Simulation summary

| formula | space group | theory | heat of formation [eV/atom] |
|---|---|---|---|
| rhombohedral copper indium tin antimonide Cu2In2SnSb | R3m, rhombohedral | LDA | 0.1 |